Relaxed structures from a DFT study of Bi on Cu's site at the 1/2⟨110⟩ 60° dislocation in Cu (Fm-3m)

They can include metastable forms and reference structures, such as a clean host or a free molecule. Learned potentials proposed many of the starting structures, and made any amorphous part.

The defect in the dipole's cell (BiCu629), relaxed in PBEsol with the first 423 atoms held:
630
Lattice="38.3183 0 -0.6299 1.134 24.7042 0.6525 0 0 7.559" pbc="T T T"
Cu 37.302 9.267 -0.253
Cu 34.447 11.239 -0.177
Cu 31.819 0.883 -0.057
Cu 25.798 4.902 -0.086
Cu 21.376 4.965 -0.121
Cu 16.905 5.121 -0.135
Cu 22.924 6.986 -0.073
Cu 27.272 6.958 -0.053
Cu 31.613 7.018 -0.056
Cu 18.603 7.118 -0.092
Cu 35.933 7.139 -0.117
Cu 33.022 9.123 -0.106
Cu 30.176 11.139 -0.064
Cu 36.321 1.027 0.007
Cu 33.232 2.956 -0.027
Cu 37.722 3.107 0.033
Cu 30.205 4.933 -0.049
Cu 34.618 5.036 -0.019
Cu 24.434 9.028 -0.037
Cu 28.729 9.04 -0.048
Cu 20.152 9.137 -0.045
Cu 1.882 7.311 0.271
Cu 34.638 21.572 0.59
Cu 36.044 23.65 0.636
Cu 2.519 1.179 0.718
Cu 0.779 5.183 0.729
Cu 37.773 19.651 0.664
Cu 39.147 21.733 0.676
Cu 3.948 3.23 0.837
Cu 36.519 17.538 0.844
Cu 7.054 1.239 0.867
Cu 38.01 13.446 0.908
Cu 11.574 1.232 0.953
Cu 8.514 3.272 1.002
Cu 5.376 5.264 1.049
Cu 36.582 11.314 0.997
Cu 35.155 15.408 1.004
Cu 13.071 3.241 1.051
Cu 19.151 5.034 1.129
Cu 14.624 5.216 1.125
Cu 9.965 5.306 1.124
Cu 38.073 7.225 1.056
Cu 35.164 9.186 1.094
Cu 33.741 13.292 1.095
Cu 34.068 0.947 1.237
Cu 31.001 2.902 1.207
Cu 23.59 4.921 1.154
Cu 28.002 4.907 1.194
Cu 32.408 4.977 1.225
Cu 20.756 7.04 1.176
Cu 25.098 6.959 1.198
Cu 29.444 6.98 1.209
Cu 33.777 7.071 1.185
Cu 16.478 7.215 1.163
Cu 8.213 7.37 1.197
Cu 12.332 7.409 1.169
Cu 26.582 9.021 1.222
Cu 22.288 9.067 1.22
Cu 30.876 9.075 1.191
Cu 18.027 9.23 1.212
Cu 13.807 9.441 1.219
Cu 9.595 9.493 1.25
Cu 32.311 11.181 1.15
Cu 35.471 3.026 1.258
Cu 36.843 5.107 1.274
Cu 5.38 9.435 1.33
Cu 6.79 11.538 1.327
Cu 15.279 11.455 1.26
Cu 11.032 11.574 1.276
Cu 8.23 13.638 1.325
Cu 12.496 13.624 1.302
Cu 9.696 15.72 1.333
Cu 13.987 15.659 1.337
Cu 6.839 17.767 1.347
Cu 3.883 19.775 1.335
Cu 2.234 23.81 1.326
Cu 4.005 7.338 1.35
Cu 2.533 11.462 1.442
Cu 3.964 13.57 1.393
Cu 1.111 15.571 1.445
Cu 5.401 15.675 1.358
Cu 2.503 17.683 1.365
Cu 11.186 17.778 1.36
Cu 8.288 19.837 1.367
Cu 12.703 19.811 1.406
Cu 5.296 21.849 1.355
Cu 9.753 21.882 1.421
Cu 6.732 23.905 1.412
Cu 1.119 9.351 1.524
Cu 14.21 21.822 1.469
Cu 11.227 23.913 1.505
Cu 0.26 1.11 1.93
Cu 35.528 19.575 1.856
Cu 36.899 21.653 1.904
Cu 33.785 23.576 1.852
Cu 38.3 23.733 1.927
Cu 1.669 3.186 1.986
Cu 38.663 17.619 2.031
Cu 4.785 1.219 2.052
Cu 9.318 1.248 2.18
Cu 13.827 1.177 2.232
Cu 6.231 3.251 2.2
Cu 3.078 5.236 2.17
Cu 38.716 11.397 2.162
Cu 37.29 15.494 2.156
Cu 34.39 17.446 2.242
Cu 15.343 3.156 2.32
Cu 10.794 3.279 2.294
Cu 37.302 9.267 2.267
Cu 34.447 11.239 2.343
Cu 35.876 13.363 2.262
Cu 25.798 4.902 2.434
Cu 21.376 4.965 2.399
Cu 16.905 5.121 2.384
Cu 7.662 5.286 2.365
Cu 12.299 5.29 2.387
Cu 22.924 6.986 2.447
Cu 18.603 7.118 2.427
Cu 35.933 7.139 2.403
Cu 14.389 7.326 2.424
Cu 10.282 7.41 2.438
Cu 33.022 9.123 2.414
Cu 31.819 0.883 2.463
Cu 36.321 1.027 2.526
Cu 33.232 2.956 2.492
Cu 30.205 4.933 2.47
Cu 34.618 5.036 2.501
Cu 27.272 6.958 2.466
Cu 31.613 7.018 2.463
Cu 6.117 7.343 2.503
Cu 24.434 9.028 2.483
Cu 28.729 9.04 2.472
Cu 20.152 9.137 2.475
Cu 15.915 9.339 2.473
Cu 7.49 9.461 2.54
Cu 11.7 9.499 2.49
Cu 30.176 11.139 2.456
Cu 17.398 11.351 2.517
Cu 13.156 11.537 2.525
Cu 37.722 3.107 2.552
Cu 4.665 11.505 2.634
Cu 8.911 11.566 2.556
Cu 6.098 13.609 2.611
Cu 10.362 13.648 2.569
Cu 14.627 13.561 2.56
Cu 7.548 15.706 2.6
Cu 11.843 15.705 2.593
Cu 4.669 17.732 2.61
Cu 13.359 17.744 2.632
Cu 9.011 17.784 2.611
Cu 1.675 19.72 2.579
Cu 6.086 19.815 2.609
Cu 10.493 19.836 2.647
Cu 3.066 21.799 2.589
Cu 7.524 21.876 2.647
Cu 4.482 23.87 2.623
Cu 3.256 9.406 2.669
Cu 1.828 13.517 2.715
Cu 3.254 15.63 2.651
Cu 11.98 21.866 2.709
Cu 8.982 23.918 2.724
Cu 1.882 7.311 2.79
Cu 13.468 23.881 2.791
Cu 34.638 21.572 3.11
Cu 2.519 1.179 3.238
Cu 0.779 5.183 3.249
Cu 37.773 19.651 3.183
Cu 39.147 21.733 3.195
Cu 36.044 23.65 3.156
Cu 7.054 1.239 3.387
Cu 3.948 3.23 3.357
Cu 38.01 13.446 3.427
Cu 36.519 17.538 3.364
Cu 11.574 1.232 3.472
Cu 8.514 3.272 3.521
Cu 36.582 11.314 3.517
Cu 35.155 15.408 3.524
Cu 13.071 3.241 3.571
Cu 19.151 5.034 3.649
Cu 14.624 5.216 3.644
Cu 5.376 5.264 3.569
Cu 9.965 5.306 3.644
Cu 38.073 7.225 3.576
Cu 35.164 9.186 3.614
Cu 33.741 13.292 3.615
Cu 31.001 2.902 3.727
Cu 23.59 4.921 3.674
Cu 28.002 4.907 3.713
Cu 32.408 4.977 3.744
Cu 20.756 7.04 3.696
Cu 25.098 6.959 3.718
Cu 29.444 6.98 3.729
Cu 33.777 7.071 3.705
Cu 16.478 7.215 3.683
Cu 8.213 7.37 3.717
Cu 12.332 7.409 3.689
Cu 26.582 9.021 3.741
Cu 22.288 9.067 3.739
Cu 30.876 9.075 3.711
Cu 18.027 9.23 3.732
Cu 13.807 9.441 3.739
Cu 32.311 11.181 3.669
Cu 34.068 0.947 3.757
Cu 35.471 3.026 3.777
Cu 36.843 5.107 3.793
Cu 5.38 9.435 3.849
Cu 9.595 9.493 3.769
Cu 6.79 11.538 3.847
Cu 15.279 11.455 3.779
Cu 11.032 11.574 3.796
Cu 8.23 13.638 3.844
Cu 12.496 13.624 3.822
Cu 2.234 23.81 3.846
Cu 4.005 7.338 3.87
Cu 3.964 13.57 3.913
Cu 5.401 15.675 3.878
Cu 9.696 15.72 3.853
Cu 13.987 15.659 3.857
Cu 2.503 17.683 3.885
Cu 6.839 17.767 3.866
Cu 11.186 17.778 3.88
Cu 3.883 19.775 3.854
Cu 8.288 19.837 3.887
Cu 12.703 19.811 3.925
Cu 5.296 21.849 3.875
Cu 9.753 21.882 3.941
Cu 6.732 23.905 3.932
Cu 1.119 9.351 4.043
Cu 2.533 11.462 3.961
Cu 1.111 15.571 3.965
Cu 14.21 21.822 3.989
Cu 11.227 23.913 4.024
Cu 0.26 1.11 4.449
Cu 35.528 19.575 4.376
Cu 36.899 21.653 4.424
Cu 33.785 23.576 4.372
Cu 38.3 23.733 4.447
Cu 1.669 3.186 4.505
Cu 38.663 17.619 4.55
Cu 4.785 1.219 4.571
Cu 9.318 1.248 4.7
Cu 6.231 3.251 4.719
Cu 3.078 5.236 4.69
Cu 38.716 11.397 4.681
Cu 37.29 15.494 4.676
Cu 13.827 1.177 4.751
Cu 15.343 3.156 4.84
Cu 10.794 3.279 4.814
Cu 37.302 9.267 4.786
Cu 35.876 13.363 4.781
Cu 34.39 17.446 4.762
Cu 21.376 4.965 4.919
Cu 16.905 5.121 4.904
Cu 7.662 5.286 4.885
Cu 12.299 5.29 4.907
Cu 18.603 7.118 4.947
Cu 35.933 7.139 4.922
Cu 14.389 7.326 4.943
Cu 33.022 9.123 4.934
Cu 34.447 11.239 4.862
Cu 31.819 0.883 4.982
Cu 36.321 1.027 5.046
Cu 33.232 2.956 5.012
Cu 25.798 4.902 4.953
Cu 30.205 4.933 4.99
Cu 34.618 5.036 5.02
Cu 22.924 6.986 4.966
Cu 27.272 6.958 4.986
Cu 31.613 7.018 4.983
Cu 6.117 7.343 5.022
Cu 10.282 7.41 4.958
Cu 24.434 9.028 5.003
Cu 28.729 9.04 4.992
Cu 20.152 9.137 4.994
Cu 15.915 9.339 4.992
Cu 11.7 9.499 5.01
Cu 30.176 11.139 4.975
Cu 17.398 11.351 5.037
Cu 13.156 11.537 5.045
Cu 37.722 3.107 5.072
Cu 7.49 9.461 5.06
Cu 8.911 11.566 5.076
Cu 6.098 13.609 5.131
Cu 10.362 13.648 5.089
Cu 14.627 13.561 5.08
Cu 7.548 15.706 5.12
Cu 11.843 15.705 5.113
Cu 4.669 17.732 5.129
Cu 9.011 17.784 5.13
Cu 1.675 19.72 5.099
Cu 6.086 19.815 5.129
Cu 3.066 21.799 5.109
Cu 4.482 23.87 5.142
Cu 3.256 9.406 5.188
Cu 4.665 11.505 5.153
Cu 1.828 13.517 5.234
Cu 3.254 15.63 5.17
Cu 13.359 17.744 5.151
Cu 10.493 19.836 5.167
Cu 7.524 21.876 5.167
Cu 11.98 21.866 5.229
Cu 8.982 23.918 5.244
Cu 1.882 7.311 5.31
Cu 13.468 23.881 5.311
Cu 34.638 21.571 5.63
Cu 37.773 19.651 5.703
Cu 39.147 21.733 5.715
Cu 36.044 23.65 5.675
Cu 2.519 1.179 5.758
Cu 0.779 5.183 5.768
Cu 7.054 1.239 5.907
Cu 3.948 3.23 5.877
Cu 38.01 13.446 5.947
Cu 36.519 17.538 5.883
Cu 11.574 1.232 5.992
Cu 8.514 3.272 6.041
Cu 36.582 11.314 6.036
Cu 35.155 15.408 6.043
Cu 13.071 3.241 6.09
Cu 5.376 5.264 6.088
Cu 38.073 7.225 6.096
Cu 35.164 9.186 6.133
Cu 33.741 13.292 6.134
Cu 31.001 2.902 6.247
Cu 23.59 4.921 6.194
Cu 28.002 4.907 6.233
Cu 19.151 5.034 6.168
Cu 14.624 5.216 6.164
Cu 9.965 5.306 6.164
Cu 20.756 7.04 6.215
Cu 25.098 6.959 6.237
Cu 29.444 6.98 6.249
Cu 33.777 7.071 6.224
Cu 16.478 7.215 6.202
Cu 8.213 7.37 6.236
Cu 12.332 7.409 6.209
Cu 30.876 9.075 6.231
Cu 32.311 11.181 6.189
Cu 34.068 0.947 6.277
Cu 35.471 3.026 6.297
Cu 32.408 4.977 6.264
Cu 36.843 5.107 6.313
Cu 26.582 9.021 6.261
Cu 22.288 9.067 6.259
Cu 18.027 9.23 6.251
Cu 13.807 9.441 6.258
Cu 9.595 9.493 6.289
Cu 15.279 11.455 6.299
Cu 11.032 11.574 6.316
Cu 12.496 13.624 6.342
Cu 4.005 7.338 6.389
Cu 5.38 9.435 6.369
Cu 6.79 11.538 6.367
Cu 3.964 13.57 6.433
Cu 8.23 13.638 6.364
Cu 5.401 15.675 6.397
Cu 9.696 15.72 6.373
Cu 13.987 15.659 6.377
Cu 2.503 17.683 6.404
Cu 6.839 17.767 6.386
Cu 11.186 17.778 6.4
Cu 3.883 19.775 6.374
Cu 8.288 19.837 6.406
Cu 12.703 19.811 6.445
Cu 5.296 21.849 6.395
Cu 2.234 23.81 6.365
Cu 2.533 11.462 6.481
Cu 1.111 15.571 6.484
Cu 14.21 21.822 6.509
Cu 9.753 21.882 6.461
Cu 6.732 23.905 6.452
Cu 11.227 23.913 6.544
Cu 1.119 9.351 6.563
Cu 35.528 19.575 6.895
Cu 36.899 21.653 6.944
Cu 33.785 23.576 6.892
Cu 0.26 1.11 6.969
Cu 1.669 3.186 7.025
Cu 38.3 23.733 6.966
Cu 4.785 1.219 7.091
Cu 38.663 17.619 7.07
Cu 9.318 1.248 7.22
Cu 6.231 3.251 7.239
Cu 3.078 5.236 7.209
Cu 38.716 11.397 7.201
Cu 37.29 15.494 7.196
Cu 13.827 1.177 7.271
Cu 10.794 3.279 7.334
Cu 35.876 13.363 7.301
Cu 34.39 17.446 7.281
Cu 15.343 3.156 7.359
Cu 7.662 5.286 7.405
Cu 12.299 5.29 7.426
Cu 6.117 7.343 7.542
Cu 14.389 7.326 7.463
Cu 10.282 7.41 7.478
Cu 15.915 9.339 7.512
Cu 11.7 9.499 7.53
Cu 7.49 9.461 7.58
Cu 17.398 11.351 7.556
Cu 13.156 11.537 7.565
Cu 8.911 11.566 7.595
Cu 10.362 13.648 7.61
Cu 14.627 13.561 7.599
Cu 7.548 15.706 7.64
Cu 11.843 15.705 7.633
Cu 4.669 17.732 7.649
Cu 1.675 19.72 7.619
Cu 6.086 19.815 7.648
Cu 3.066 21.799 7.628
Cu 3.256 9.406 7.708
Cu 4.665 11.505 7.673
Cu 6.098 13.609 7.651
Cu 3.254 15.63 7.69
Cu 13.359 17.744 7.671
Cu 9.011 17.784 7.651
Cu 10.493 19.836 7.686
Cu 7.524 21.876 7.688
Cu 11.98 21.866 7.75
Cu 4.482 23.87 7.662
Cu 1.828 13.517 7.754
Cu 8.982 23.918 7.763
Cu 13.468 23.881 7.83
Cu 18.329 1.006 -0.261
Cu 22.83 0.863 -0.22
Cu 19.848 2.98 -0.182
Cu 27.338 0.847 -0.148
Cu 24.318 2.874 -0.143
Cu 28.777 2.878 -0.081
Cu 31.61 13.241 -0.093
Cu 25.916 11.076 -0.017
Cu 21.641 11.151 -0.004
Cu 23.113 13.157 0.028
Cu 27.365 13.172 -0.008
Cu 28.786 15.28 0
Cu 30.175 17.388 0.021
Cu 24.582 15.164 0.059
Cu 26.015 17.287 0.097
Cu 21.852 17.35 0.127
Bi 24.054 19.457 0.169
Cu 28.734 19.463 0.204
Cu 20.908 21.589 0.248
Cu 25.674 21.568 0.291
Cu 22.451 23.587 0.335
Cu 33.253 19.514 0.445
Cu 30.12 21.507 0.394
Cu 27.042 23.547 0.403
Cu 31.538 23.539 0.532
Cu 20.578 0.927 1.014
Cu 16.077 1.096 0.986
Cu 25.076 0.831 1.07
Cu 22.087 2.91 1.097
Cu 26.546 2.862 1.146
Cu 17.6 3.065 1.067
Cu 29.578 0.852 1.163
Cu 28.047 11.105 1.225
Cu 29.485 13.206 1.217
Cu 30.898 15.305 1.205
Cu 32.277 17.397 1.157
Cu 23.778 11.09 1.253
Cu 19.515 11.243 1.256
Cu 25.248 13.126 1.275
Cu 20.984 13.248 1.296
Cu 16.751 13.47 1.3
Cu 22.449 15.231 1.333
Cu 26.683 15.237 1.3
Cu 18.24 15.488 1.344
Cu 28.078 17.373 1.34
Cu 23.929 17.154 1.41
Cu 19.78 17.506 1.394
Cu 15.515 17.68 1.383
Cu 17.109 19.688 1.432
Cu 26.535 19.444 1.46
Cu 21.505 19.511 1.468
Cu 30.969 19.481 1.542
Cu 18.663 21.675 1.497
Cu 27.861 21.504 1.594
Cu 23.147 21.575 1.581
Cu 24.729 23.512 1.623
Cu 20.197 23.651 1.579
Cu 15.706 23.82 1.551
Cu 29.279 23.525 1.723
Cu 32.375 21.52 1.759
Cu 22.829 0.852 2.301
Cu 18.327 1.009 2.257
Cu 19.847 2.982 2.336
Cu 27.317 0.822 2.371
Cu 24.317 2.868 2.378
Cu 28.771 2.869 2.439
Cu 31.61 13.24 2.426
Cu 33.023 15.34 2.377
Cu 25.917 11.076 2.503
Cu 21.642 11.154 2.516
Cu 23.115 13.161 2.549
Cu 27.366 13.172 2.512
Cu 28.788 15.282 2.52
Cu 30.17 17.392 2.543
Cu 18.869 13.366 2.558
Cu 24.588 15.164 2.588
Cu 20.351 15.38 2.602
Cu 16.12 15.582 2.602
Cu 25.992 17.33 2.618
Cu 17.66 17.602 2.649
Cu 21.873 17.392 2.652
Cu 28.71 19.461 2.734
Cu 19.32 19.608 2.707
Cu 14.903 19.759 2.681
Cu 16.43 21.758 2.745
Cu 23.95 19.409 2.772
Cu 25.502 21.443 2.805
Cu 20.903 21.59 2.776
Cu 17.947 23.74 2.824
Cu 30.102 21.5 2.918
Cu 26.981 23.485 2.921
Cu 22.445 23.583 2.865
Cu 33.254 19.514 2.963
Cu 31.528 23.534 3.053
Cu 20.572 0.935 3.531
Cu 16.078 1.096 3.506
Cu 25.068 0.814 3.588
Cu 22.087 2.911 3.614
Cu 17.6 3.065 3.587
Cu 29.565 0.841 3.681
Cu 26.542 2.854 3.665
Cu 28.046 11.105 3.745
Cu 29.485 13.207 3.737
Cu 30.899 15.304 3.724
Cu 32.278 17.395 3.674
Cu 23.779 11.092 3.773
Cu 19.516 11.247 3.776
Cu 25.251 13.126 3.796
Cu 20.988 13.26 3.814
Cu 16.752 13.471 3.82
Cu 26.687 15.245 3.815
Cu 22.46 15.26 3.85
Cu 18.242 15.489 3.863
Cu 23.941 17.243 3.893
Cu 28.066 17.379 3.859
Cu 19.785 17.51 3.912
Cu 15.517 17.681 3.902
Cu 26.372 19.427 3.949
Cu 21.614 19.52 3.96
Cu 17.107 19.69 3.952
Cu 23.195 21.496 4.042
Cu 18.659 21.679 4.017
Cu 30.975 19.479 4.058
Cu 27.798 21.461 4.106
Cu 24.713 23.491 4.146
Cu 20.189 23.657 4.096
Cu 15.706 23.82 4.071
Cu 29.246 23.5 4.24
Cu 32.378 21.519 4.276
Cu 22.828 0.859 4.818
Cu 18.328 1.007 4.779
Cu 27.313 0.819 4.891
Cu 24.317 2.871 4.894
Cu 19.847 2.982 4.857
Cu 31.61 13.24 4.946
Cu 33.023 15.34 4.897
Cu 28.77 2.868 4.957
Cu 25.917 11.076 5.023
Cu 21.642 11.155 5.034
Cu 27.367 13.172 5.031
Cu 28.788 15.282 5.038
Cu 23.115 13.166 5.065
Cu 18.869 13.366 5.077
Cu 24.587 15.171 5.089
Cu 20.351 15.38 5.118
Cu 16.12 15.582 5.121
Cu 25.993 17.328 5.143
Cu 30.172 17.389 5.057
Cu 23.981 19.391 5.121
Cu 21.873 17.393 5.163
Cu 17.661 17.602 5.169
Cu 28.726 19.458 5.23
Cu 19.325 19.608 5.208
Cu 14.903 19.759 5.201
Cu 25.506 21.439 5.322
Cu 20.904 21.595 5.277
Cu 16.43 21.757 5.266
Cu 17.947 23.739 5.346
Cu 30.113 21.499 5.43
Cu 26.975 23.482 5.444
Cu 22.438 23.599 5.358
Cu 33.254 19.513 5.484
Cu 31.533 23.534 5.569
Cu 16.078 1.096 6.026
Cu 25.071 0.833 6.106
Cu 20.577 0.93 6.053
Cu 22.088 2.912 6.134
Cu 17.6 3.064 6.107
Cu 29.579 0.851 6.199
Cu 26.544 2.861 6.183
Cu 30.898 15.304 6.244
Cu 32.277 17.395 6.194
Cu 23.778 11.092 6.291
Cu 28.046 11.104 6.265
Cu 19.515 11.243 6.295
Cu 25.248 13.128 6.314
Cu 20.984 13.25 6.333
Cu 29.485 13.206 6.257
Cu 16.751 13.47 6.339
Cu 26.683 15.238 6.33
Cu 22.449 15.237 6.369
Cu 18.24 15.488 6.382
Cu 23.933 17.165 6.374
Cu 28.082 17.369 6.374
Cu 19.78 17.506 6.43
Cu 15.516 17.68 6.421
Cu 26.543 19.432 6.437
Cu 21.509 19.51 6.453
Cu 17.11 19.688 6.471
Cu 23.136 21.597 6.502
Cu 18.664 21.675 6.535
Cu 30.975 19.48 6.58
Cu 27.868 21.496 6.616
Cu 20.197 23.652 6.618
Cu 15.706 23.82 6.591
Cu 24.722 23.516 6.662
Cu 32.38 21.52 6.796
Cu 29.282 23.523 6.757
Cu 33.022 15.34 7.417
Cu 18.866 13.361 7.597
Cu 20.343 15.364 7.64
Cu 16.119 15.581 7.641
Cu 17.658 17.599 7.689
Cu 19.318 19.605 7.737
Cu 14.903 19.759 7.72
Cu 16.433 21.757 7.785
Cu 17.95 23.738 7.864
